Formula, Symmetry, Case, Theory, Electronic density of states near the Fermi level (within about 0.4 eV) [states/eV per atom]
Zr4TiN5, R-3m, "Hf substituting for Zr (site 2 of 2), 25% Hf", vdW-DF, 0.356